Sm2O3 (R-3c) was studied in r2SCAN (remark: 4f levels left out), where its computed band gap equals 4.46 eV. Experimentally, Sm2O3 (phase not stated) has a band gap of 4.9 eV.